| Formula | Space group | System | Method | Remark | Result |
|---|---|---|---|---|---|
| OH-terminated α-cristobalite SiO2(101) bearing 4.9 single Si–OH groups per square nanometer | - | surface O atom (bonded to H and Si, and to Hf of the adsorbate; level with the adsorbate-free surface's top heavy atom) beside the adsorbed product of the step Hf-O-H* + AlMe3 → Hf-O-AlMe2* + CH4 (earlier: HfCl4 binds at O-H and loses Cl as HCl, then H2O replaces the grafted group's Cl with OH, releasing HCl (three times)), adsorbate coverage of 0.61 per nm² | r2SCAN ΔSCF on r2SCAN+rVV10 geometries | its lab check passed, but had no case like this; the product may have lower forms | O 1s binding energy (referenced to the vacuum level of the adsorbate-free surface, calibrated to one measured line) 539.98 eV; O 1s binding energy shift relative to the substrate peak 2.01 eV; O 1s core-level shift excluding final-state screening, relative to the same line of the substrate 1.80 eV; final-state (screening) contribution to the O 1s binding energy shift from the substrate line 0.21 eV |
| gaseous In(SH)3 | - | - | PBE0-D3(BJ) | - | In-L bond length (L bound through S) 2.378 Å; intrinsic atomic orbital charge on the central In 0.73 e; Bader charge of the central In atom 1.28 e |
| SiO2 on (001) silicon (model 3) | - | Si atom (bonded to 4 O at 1.59 to 1.61 Å; 6.1 Å into the amorphous SiO2 from the interface) in a stack | hybrid DFT (HSE06) | one small model of the interface | ground-state Si partial charge from intrinsic atomic orbitals 1.86 e |
| β-CSi | - | substitutional Pt on the C site (Pt_C) | r2SCAN with HSE06 band edges | a charge may not be stable; such peaks were too low in GaN | luminescence peak if a centre of charge +1 captures a hole radiatively 1.45 eV |
| gaseous Al(nPr)Cl2 | - | - | PBE0-D3(BJ) | - | Al-L bond length (L bound through C) 1.940 Å; Al-L bond length (L bound through Cl) 2.094 Å; intrinsic atomic orbital charge on the central Al 1.05 e; Bader charge of the central Al atom 2.33 e |
| N2OSi2 | No. 36 | substitutional Cu on the Si site (Cu_Si), charge -2, spin 1/2, about C1 symmetry, nucleus: Si with 1 O at 1.64 Å and 3 N at 1.65 to 1.74 Å, 2.93 Å from the atom with the most spin | DD-PBE0 on HSE06 geometries | - | spin density integrated over the atom's Voronoi cell 0.003 electrons |
| isolated system of one neutral oxygen atom and one neutral niobium atom | - | lowest electronic state obtained, classical binary collision, repulsive part of the potential only, energy in the centre-of-mass frame | scalar-relativistic LDA | not checked against measurements | diffusion cross-section Q⁽¹⁾ at E = 100 eV 2.47 Å²; diffusion cross-section Q⁽¹⁾ at E = 300 eV 1.57 Å²; diffusion cross-section Q⁽¹⁾ at E = 1000 eV 0.788 Å²; diffusion cross-section Q⁽¹⁾ at E = 3000 eV 0.354 Å² |
| free-standing defect-free h-BN monolayer with one Na adatom, at 4% biaxial tensile strain | - | where the atom settles on the sheet | r2SCAN+rVV10 | - | Bader charge of Na 0.11 e; Hirshfeld atomic spin moment, Na 0.83 Bohr magnetons; total magnetisation 1 Bohr magnetons; r_min(Na–N) 3.58 Å; r_min(Na–B) 3.87 Å |
| gaseous MnO⁺ | - | quintet, cation of: manganese monoxide | ωB97X-D3(BJ) | - | vibrational zero-point energy 0.041 eV; harmonic frequency 662 1/cm |
| amorphous oxide with a metal composition of In:Ga:Zn = 4:1:1 | - | O atom (bonded to 3 In and 1 Zn; to 3 In without the defect; 2.84 Å from the defect) at an O vacancy holding one H (charge -1; as H on metal; the missing O was bonded to 3 In and 1 Ga; nearest metals In at 1.6 Å, In at 1.7 Å, In at 2.5 Å, In at 3.3 Å and In at 3.4 Å) | HSE06 on r2SCAN geometries | such values missed their lab check; a learned potential made the glass; it may ionize in a larger cell; metals trap two of the electrons, and in HSE06 such forms are almost never as stable as charge +1 | ¹⁷O quadrupolar coupling constant C_Q -2.14 MHz |
| In2O3 (Ia-3) with Ga on 3.12% of the In sites (9.5×10²⁰ cm⁻³) | - | periodic array of neutral dopants, site beside 6 O, at the undoped r2SCAN lattice, site symmetry -3, no spin-orbit coupling | DFT (r2SCAN) | not checked against measurements; another form is close in energy, and other methods may prefer it | CB velocity ratio (doped/undoped, corrected for zone folding, at the EF expected for 1 e⁻ per dopant) 1; spectral weight of the unfolded conduction band at the level corresponding to one electron per dopant 100 %; proportion of conduction-band wavefunction weight on Ga sites at EF assuming one electron per dopant 1.3 %; projected weight of the undoped conduction band on the atom to be replaced, at the level one electron per dopant would reach 1.8 % |
| pristine (110) facet of Mo | - | ordered monolayer of the phosphonic acid C11H23O3P (R-PO(OH)2 → RPO3H* + ½ H2, R = undec-10-enyl) | r2SCAN+rVV10 on rev-vdW-DF2 geometries | this kind of calculation missed its lab check | grafting density σ with minimum energy per molecule (σ = 3.58, 4.09 or 4.77) 4.77 molecules/nm² |
| TiN(111), with a full layer of O in the places of the next N, after adsorbing 6.5 F per nm² | - | reaction HF(g) → F(surface) + 1/2 H2(g), 0.93 nm² surface cell | rev-vdW-DF2//r2SCAN+rVV10 | not checked against measurements; a rebuilt layer, which a real surface needn't reach | ΔEr averaged over coverage from 0 to this value -0.81 eV |
| Si | No. 227 | interstitial magnesium atom at a 90° Shockley partial dislocation, Burgers vector 1/6⟨112⟩, line along ⟨110⟩, glide plane (111), core structure: glide set, with the double-period reconstruction, one defect per 15.4 Å of line | DFT (r2SCAN) | this method missed its lab check | binding energy to the dislocation (positive = attractive) for a mid-gap Fermi level, charge state +1 at the core and +2 in the bulk 0.84 eV; segregation energy to the dislocation for charge state +2, sign chosen so that positive means attraction 0.73 eV; segregation energy to the dislocation for charge state +1, sign chosen so that positive means attraction 1.03 eV |
| amorphous InGaZnO4 (cooled at 3 K/ps) | - | H atom (neighbours In at 1.82 Å (which has 4 O); nearest O at 2.57 and 2.75 Å) at interstitial H (charge -1; as H on metal; nearest metals In at 1.8 Å, Ga at 2.7 Å, Zn at 2.9 Å, Ga at 2.9 Å and In at 2.9 Å) | LAK on r2SCAN geometries | such values missed their lab check, which had only other elements; a learned potential made the glass; usually not the lowest form at this charge; includes a lasting rearrangement of the glass | quadrupolar coupling C_Q(²H) 0.045 MHz; asymmetry ηQ of the quadrupole coupling tensor 0.15 |
| gaseous WCp(CO) | - | name: carbonyl(cyclopentadienyl)tungsten | ωB97M-V//ωB97X-D3(BJ) | a ground state's spin is unsure; spin-contaminated; the ion may have a lower form | energy of the optimised anion relative to the vertically formed anion 0.05 eV |
| aqueous cleavage of the Al-O bond of Al(OH)2(H2O)-OSi(OH)3 (a cluster model of a silicate of Al) by water | - | hydrolyzed in pure water, 3 more waters included explicitly | ωB97M-V/SMD//B3LYP-D4 | this method missed its lab check; the change with temperature is unreliable; the metal has fewer neighbors than in many solids, so may react far more easily than its film; the metal may hold too few waters; ωB97M-V's barriers on metals are below measured ones; forms with a further bridge, which can be much lower, were left out | effective activation Gibbs energy at 80 °C (maximum rise above the lowest preceding minimum, reactants included) 41.0 kJ/mol; log10 of the reaction rate per bond in 1/s from the Eyring equation for pure water at 80 °C 6.8; effective activation Gibbs energy at 160 °C (maximum rise above the lowest preceding minimum, reactants included) 53.9 kJ/mol; log10 of the reaction rate per bond in 1/s from the Eyring equation for pure water at 160 °C 6.5 |
| amorphous indium-gallium oxide (1:1 In:Ga) | - | O atom (bonded to 3 In; 3.91 Å from the defect) at an O vacancy holding two H (charge 0; as two H on metals; the missing O was bonded to 2 In and 1 Ga; nearest metals Ga at 1.9 Å, In at 2.1 Å, In at 2.2 Å, Ga at 3.6 Å and In at 3.7 Å) | HSE06 on r2SCAN geometries | such values missed their lab check; a learned potential made the glass | ¹⁷O quadrupolar coupling constant C_Q 6.24 MHz |
| V_O+H+F near the interface of amorphous Al2O3 on amorphous InGaZn4O7 | - | distance from interface 1 into the amorphous Al2O3: 0.1 Å | HISS | one site in one model; a nearby site is lower; a lower state of another sort isn't counted; a lower structure may be missing; not checked against measurements | binding energy (positive if bound) relative to a free H atom and a free F atom (charge +2 before and after) 8.91 eV; binding energy (positive if bound) relative to a free H atom and a free F atom (Fermi level at the VBM of amorphous InGaZn4O7) 8.91 eV; binding energy (positive if bound) relative to a free H atom and a free F atom (Fermi level at mid-gap of amorphous InGaZn4O7) 8.91 eV |
| bond cleavage in SiBrCH3* to yield CH3* and SiBr* on the Si-terminated TiSi(210) slab (bulk cell with b < c < a) | - | - | harmonic transition-state theory on r2SCAN+rVV10//rev-vdW-DF2 | the same calculation in rev-vdW-DF2 missed its lab check on barriers | log10(k1/s⁻¹), forward step, T = 200 °C -1.4; log10(k1/s⁻¹), forward step, T = 300 °C 1.1; log10(k1/s⁻¹), forward step, T = 400 °C 2.9; log10 of the reverse rate coefficient in s⁻¹ per surface site at 300 °C, for unit coverages of the reacting species 8.4 |
| alpha-Al2O3 | - | substitutional Br on the O site (Br_O), at the chemical-potential limit giving the lowest formation energy, Δμ(Br) = -1.67 eV, Δμ(O) = -5.51 eV (elemental references) | r2SCAN with HSE06 band edges | an unsure finite-size correction; not checked against measurements | ΔEf(q = +3) with the Fermi energy at the VBM 0.24 eV |
| amorphous In-Ga-Zn oxide (In:Ga:Zn = 3:1:1) | - | Zn atom (bonded to 5 O; to 4 O without the defect; 3.71 Å from the defect) at an O vacancy (charge 0; the missing O was bonded to 2 In and 1 Zn; nearest metals In at 1.7 Å, Zn at 1.8 Å, In at 1.9 Å, In at 3.3 Å and Zn at 3.3 Å) | LAK on r2SCAN geometries | such values missed their lab check; a learned potential made the glass; it may ionize in a larger cell; includes a lasting rearrangement of the glass | ⁶⁷Zn quadrupolar coupling constant C_Q -16.1 MHz |
| the reaction Ir(cyclo[CCHCHCHCH])(CO)2* → Ir(CO)2* + cyclo[CCHCHCHCH]* on Al/Ir-terminated IrAl(110) | - | - | rev-vdW-DF2 | this method missed its lab check | transition-state energy relative to the adsorbed reactant 1.02 eV |
| beta-N4Si3 | - | complex formed by substitutional P on the Si site and an interstitial H atom (P_Si–H_i), charge -1, spin 1/2, about C1 symmetry, nucleus: Si with 4 N at 1.72 to 1.74 Å, 2.59 Å from the atom with the most spin | hybrid DFT (HSE06) | this charge is never the stable one; the isotropic part lacks core polarization | eigenvalue of A(²⁹Si) closest to zero -13.3 MHz; median-magnitude eigenvalue of A(²⁹Si) -14.2 MHz; largest-magnitude principal component of A(²⁹Si) -18.6 MHz |
| O-doped wurtzite AlN with O on 6.25% of anion sites and charge-compensating vacancies on 2.08% of cation sites | - | (0001)-oriented film, +2% biaxial strain, Al47N45O3 supercell | r2SCAN+rVV10 | - | mass density ρ 3.166 g/cc; effective polar phonon wavenumber perpendicular to c 647 1/cm; effective IR-active phonon frequency for E ∥ c 569 1/cm |
| one Ti atom on free-standing graphene with a four-atom hole (one C and its three neighbours) | - | - | r2SCAN+rVV10 | this method missed its lab check | binding strength at the deepest site, measured from the isolated atom (positive if bound) 5.50 eV; ΔE at the most stable site vs. bulk Ti -0.63 eV; energy at the most stable site relative to an adatom on the pristine sheet -4.00 eV |
| cleavage of the Si-N bond in Si(NH2)3-NH2 (Si3N4 cluster model) by aqueous HF in the presence of acetic acid | - | with 3 extra waters treated explicitly, 1 mol L⁻¹ preassembled etchant, via an associative path other than the lowest path identified | ωB97M-V/C-PCM//B3LYP-D4 | this method missed its lab check; ωB97M-V's Si-N barriers are far below those from measured etch rates | effective activation Gibbs energy at 25 °C (maximum rise above the lowest preceding minimum, reactants included) 42.0 kJ/mol |
| P-4m2 Si3Ge doped with 1.5×10²¹ cm⁻³ B (12.5% of the Ge sites) | - | ordered alloy, periodically repeated neutral dopants, lattice constants fixed at the undoped r2SCAN values | DFT (r2SCAN) | not checked against measurements | SOC correction to EV − EF in a rigid-band model of the pristine host at equal hole density 0.037 eV |
| isolated system of one neutral strontium atom and one neutral mercury atom | - | lowest electronic state obtained, classical binary collision, repulsive part of the potential only, energy in the centre-of-mass frame | scalar-relativistic CCSD(T) | not checked against measurements | diffusion cross-section Q⁽¹⁾ at E = 100 eV 5.46 Å²; diffusion cross-section Q⁽¹⁾ at E = 300 eV 3.47 Å²; diffusion cross-section Q⁽¹⁾ at E = 1000 eV 1.99 Å²; diffusion cross-section Q⁽¹⁾ at E = 3000 eV 1.09 Å² |
| Ag3Sb | Pmmn | r2SCAN structure, axes a < c < b | r2SCAN with spin–orbit coupling | - | specific Sharvin conductance, (111) plane 0.244 ×10¹⁵ S/m² |
| rock-salt MgO | - | substitutional Cr on the Mg site (Cr_Mg) | DFT (r2SCAN) | - | Bader charge of the Cr atom in charge state +3 2.18 e; Bader charge of the Cr atom in charge state +2 2.05 e; Bader charge of the Cr atom in charge state +1 1.80 e; Bader charge of the Cr atom in charge state 0 1.40 e |
| amorphous oxide with a metal composition of In:Ga:Zn = 1:2:1 | - | H atom (neighbours Zn at 1.61 Å (which has 2 O), Ga at 1.96 Å (5 O); nearest O at 2.52 and 2.57 Å) at an O vacancy holding two H (charge 0; as two H on metals; the missing O was bonded to 1 Ga and 3 Zn; nearest metals Zn at 1.7 Å, Zn at 1.9 Å, Zn at 1.9 Å, Ga at 2.4 Å and In at 3.5 Å) | LAK on r2SCAN geometries | such values missed their lab check, which had only other elements; a learned potential made the glass; includes a lasting rearrangement of the glass | quadrupolar coupling C_Q(²H) 0.061 MHz; asymmetry ηQ of the quadrupole coupling tensor 0.18 |